Calculations on an Au-for-C substitution (AuC) in 3C-SiC (defect charge +1, carrier-phonon scattering not included) with r2SCAN + T-matrix and Boltzmann transport (remark: this method missed its lab check on dopants that give free carriers; the defect's scattering is probably a little low; rough, as it's largely extrapolated to long waves; rough, as its electronic state depends on the k-points) yield a κL at room temperature with 1 × 10²¹ defects/cm³ of 36.6 W m⁻¹ K⁻¹.

Calculations on an As-for-In substitution (AsIn) in ZnInGaO4 (R3m, #160) (modeled as ordered, q = +2 defects at 1E20/cm³, no phonon scattering by electrons or holes) with PBEsol (partly with r2SCAN force constants) + T-matrix and Boltzmann transport (remark: the same calculation in r2SCAN missed its lab check on dopants that give free carriers; the defect's scattering is probably a little low; the real, disordered material conducts heat much less well) yield a κph(300 K) along c of 14.8 W m⁻¹ K⁻¹.